DFT results

| Formula | Space group | Method | Result |
|---|---|---|---|
| Ba3Ti2NbO9 | P-3m1 | r²SCAN+U | O 2p orbital occupancy per atom 5.0; centroid of the occupied O 2p PDOS (E_F = 0) -4.86 eV |
| Y4AgTeSe2 | P2/m | r²SCAN+rVV10 | Te 5p orbital occupancy per atom 4.5; centroid of the occupied Te 5p PDOS (E_F = 0) -4.31 eV; Se 4p orbital occupancy per atom 4.6; centroid of the occupied Se 4p PDOS (E_F = 0) -4.97 eV |
| (CH6N3)(BF4) | R3m | r²SCAN+rVV10 | C 2p orbital occupancy per atom 1.8; carbon 2p band centre (filled states only, valence band top at zero) -5.93 eV; H 1s orbital occupancy per atom 0.5; hydrogen 1s band centre (filled states only, valence band top at zero) -7.22 eV; B 2p orbital occupancy per atom 0.8; boron 2p band centre (filled states only, valence band top at zero) -6.35 eV |
| CaAu2Zn2Ga | P-3m1 | DFT (r2SCAN) | Ga 4p orbital occupancy per atom 3.0; centroid of the occupied Ga 4p PDOS (E_F = 0) -3.65 eV |
| Ca3RhCu | Pmmn | DFT (r2SCAN) | Rh 4d orbital occupancy per atom 9.0; centroid of the occupied Rh 4d PDOS (E_F = 0) -1.82 eV; Cu 3d orbital occupancy per atom 9.9; centroid of the occupied Cu 3d PDOS (E_F = 0) -2.92 eV |
| CrPt5Sb | P4/mmm | DFT (r2SCAN) | Cr 3d orbital occupancy per atom 4.8; centroid of the occupied Cr 3d PDOS (E_F = 0) -1.94 eV; Pt 5d orbital occupancy per atom 9.0; centroid of the occupied Pt 5d PDOS (E_F = 0) -3.48 eV; Sb 5s orbital occupancy per atom 1.6; centroid of the occupied Sb 5s PDOS (E_F = 0) -10.61 eV |
| Ag2(SO4)F | C2 | r²SCAN+rVV10 | F 2p orbital occupancy per atom 5.7; centroid of the occupied F 2p PDOS (E_F = 0) -3.13 eV |
| Ba2GaSbS5 | Pnma | r²SCAN+rVV10 | Ba 5p orbital occupancy per atom 6.0; barium 5p band centre (filled states only, valence band top at zero) -11.99 eV; Ga 4s orbital occupancy per atom 1.0; gallium 4s band centre (filled states only, valence band top at zero) -7.72 eV; Ga 4p orbital occupancy per atom 1.9; Sb 5s orbital occupancy per atom 1.8 |
| C22H22CoN8O6S2 | P-1 | r²SCAN+rVV10 | Co 3d orbital occupancy per atom 7.2; cobalt 3d band centre (filled states only, valence band top at zero) -1.76 eV; C 2p orbital occupancy per atom 2.7; carbon 2p band centre (filled states only, valence band top at zero) -5.82 eV; O 2p orbital occupancy per atom 4.8; oxygen 2p band centre (filled states only, valence band top at zero) -4.56 eV |
| C2H3KN4O4 | P2_1/c | r²SCAN+rVV10 | K 3p orbital occupancy per atom 6.0; potassium 3p band centre (filled states only, valence band top at zero) -11.56 eV; C 2p orbital occupancy per atom 2.2; carbon 2p band centre (filled states only, valence band top at zero) -5.23 eV; O 2p orbital occupancy per atom 4.5; oxygen 2p band centre (filled states only, valence band top at zero) -3.32 eV |
| La3Y2NpN6 | C2/m | DFT (r2SCAN) | La 5d orbital occupancy per atom 1.5; centroid of the occupied La 5d PDOS (E_F = 0) -2.75 eV; La 4f orbital occupancy per atom 0.2; centroid of the occupied La 4f PDOS (E_F = 0) -2.48 eV; Y 4d orbital occupancy per atom 1.4; centroid of the occupied Y 4d PDOS (E_F = 0) -2.76 eV |
| Sr3Pd2Al4 | C2/m | DFT (r2SCAN) | Pd 4d orbital occupancy per atom 9.5; centroid of the occupied Pd 4d PDOS (E_F = 0) -3.40 eV; Al 3p orbital occupancy per atom 2.5; centroid of the occupied Al 3p PDOS (E_F = 0) -1.93 eV |
| La2BeSiN | P2_1/m | DFT (r2SCAN) | N 2p orbital occupancy per atom 4.0; centroid of the occupied N 2p PDOS (E_F = 0) -3.42 eV |
| Ca6CuSb2 | P-62m | r²SCAN+rVV10 | Cu 3d orbital occupancy per atom 9.8; centroid of the occupied Cu 3d PDOS (E_F = 0) -2.63 eV; Sb 5s orbital occupancy per atom 1.8; centroid of the occupied Sb 5s PDOS (E_F = 0) -9.39 eV; Sb 5p orbital occupancy per atom 5.0; centroid of the occupied Sb 5p PDOS (E_F = 0) -2.55 eV |
| LaOI | P4/nmm | r²SCAN+rVV10 | I 5p orbital occupancy per atom 5.3; iodine 5p band centre (filled states only, valence band top at zero) -1.20 eV |
| C15H14O5 | P2_1 | r²SCAN+rVV10 | C 2p orbital occupancy per atom 2.7; carbon 2p band centre (filled states only, valence band top at zero) -4.98 eV; H 1s orbital occupancy per atom 0.7; hydrogen 1s band centre (filled states only, valence band top at zero) -5.71 eV; O 2p orbital occupancy per atom 4.4; oxygen 2p band centre (filled states only, valence band top at zero) -4.18 eV |
| ZnInAlTeSe3 | P1 | r²SCAN+rVV10 | Te 5s orbital occupancy per atom 1.7; tellurium 5s band centre (filled states only, valence band top at zero) -10.68 eV; Te 5p orbital occupancy per atom 4.5; tellurium 5p band centre (filled states only, valence band top at zero) -2.09 eV; Se 4p orbital occupancy per atom 4.7; selenium 4p band centre (filled states only, valence band top at zero) -2.63 eV |
| Ca2AuSb | Amm2 | r²SCAN+rVV10 | Au 5d orbital occupancy per atom 9.8; centroid of the occupied Au 5d PDOS (E_F = 0) -4.34 eV; Sb 5s orbital occupancy per atom 1.8; centroid of the occupied Sb 5s PDOS (E_F = 0) -8.95 eV; Sb 5p orbital occupancy per atom 4.8; centroid of the occupied Sb 5p PDOS (E_F = 0) -1.89 eV |
| Hf3FeGa3Ge2 | P-62m | DFT (r2SCAN) | Ga 4p orbital occupancy per atom 2.3; centroid of the occupied Ga 4p PDOS (E_F = 0) -4.48 eV; Ge 4s orbital occupancy per atom 1.2; centroid of the occupied Ge 4s PDOS (E_F = 0) -9.96 eV; Ge 4p orbital occupancy per atom 3.0; centroid of the occupied Ge 4p PDOS (E_F = 0) -4.15 eV |
| GdZrSb | I4/mmm | r²SCAN+rVV10 | Sb 5s orbital occupancy per atom 1.4; centroid of the occupied Sb 5s PDOS (E_F = 0) -10.01 eV; Sb 5p orbital occupancy per atom 3.7; centroid of the occupied Sb 5p PDOS (E_F = 0) -3.31 eV |
| Co3Pt | Pmmn | DFT (r2SCAN) | Co 3d orbital occupancy per atom 7.7; centroid of the occupied Co 3d PDOS (E_F = 0) -2.70 eV; Pt 5d orbital occupancy per atom 9.0; centroid of the occupied Pt 5d PDOS (E_F = 0) -4.06 eV |
| BaAg4Ge2 | Cmmm | DFT (r2SCAN) | Ge 4p orbital occupancy per atom 3.4; centroid of the occupied Ge 4p PDOS (E_F = 0) -2.66 eV |
| Ag3MoO3F3 | R3 | DFT (r2SCAN) | F 2p orbital occupancy per atom 5.7; fluorine 2p band centre (filled states only, valence band top at zero) -4.21 eV |
| V4CSe5 | C2/m | DFT (r2SCAN) | V 3d orbital occupancy per atom 3.8; centroid of the occupied V 3d PDOS (E_F = 0) -2.53 eV; C 2p orbital occupancy per atom 3.4; centroid of the occupied C 2p PDOS (E_F = 0) -4.26 eV; Se 4p orbital occupancy per atom 4.4; centroid of the occupied Se 4p PDOS (E_F = 0) -3.27 eV |